Simulation summary

Q: What does r²SCAN ΔSCF on HSE06 geometries give for an O atom (bonded to 2 Si at 1.63 to 1.64 Å with an angle of 125°; 3.0 Å from the defect's centre; 2.8 Å into the amorphous SiO2 from the interface) at a Si dangling bond (backed by three C) with added F (charge 0; 0.3 Å into the amorphous SiO2 from the interface) in a stack of SiO2 on 4H-SiC(1-100) (remark: atoms' shifts narrowly missed their lab check; one small model of the interface)?
A: The O 1s BE shift vs. the same atom without the defect is -0.07 eV.

Task: estimate the HSE06 ΔSCF on r²SCAN geometries result for an O atom (of a hydroxyl; neighbours In at 2.13 Å (which has 6 O), Zn at 2.29 Å (5 O), In at 2.35 Å (6 O); H at 1.002 Å; 1.0 Å from the defect) at interstitial H (charge -1; as a hydroxyl; nearest metals Ga at 2.4 Å, Zn at 2.6 Å, Ga at 2.6 Å, In at 2.7 Å and In at 2.9 Å) in amorphous InGaZnO4 generated with a cooling rate of 3 K/ps (remark: a learned potential made the glass; metals trap two of the electrons, and in HSE06 such forms are almost never as stable as charge +1; includes a lasting rearrangement of the glass; without the cell's charged background, about 0.2 eV higher per unit of positive charge).
Answer: oxygen 1s core-level binding energy minus its mean value in the film without defects 0.36 eV

Q: What does PBEsol ΔSCF on r²SCAN geometries give for Al on Si's site next to As on Si's site in α-quartz SiO2 (P3221) (charge 0, atom: O with 1 As at 1.64 Å and 1 Al at 1.81 Å, 1.6 Å from the defect) (remark: such values missed their lab check)?
A: The O 1s XPS chemical shift relative to the defect-free host is 0.19 eV.

Task: estimate the HSE06 ΔSCF result for an O atom (bonded to 3 Hf at 2.07 to 2.10 Å; 2.8 Å from the defect's centre; 3.2 Å into the monoclinic HfO2 from the interface) at an O vacancy with added 2 H (charge 0; 1.2 Å into the monoclinic HfO2 from the interface) in a stack of monoclinic HfO2(001) film on an amorphous SiO2 substrate (remark: atoms' shifts narrowly missed their lab check; one small model of the interface).
Answer: O 1s XPS peak shift on the binding-energy scale, measured from the mean position inside the defect-free monoclinic-phase HfO2 0.04 eV